Computed values

formula, symmetry, method, valence-band spin splitting [meV], k-linear spin-splitting coefficient of the valence band [eV Å], energy separation of the spin-split conduction bands [meV], k-linear conduction-band spin-splitting coefficient [eV Å]
Rb3K2NaBr6, "C2/m, monoclinic", r²SCAN + SOC, 0.00, 0.00, 0.00, 0.00
Cs2NaGaP2, "Ibam, orthorhombic", r²SCAN + SOC, 0.00, 0.00, 0.00, 0.00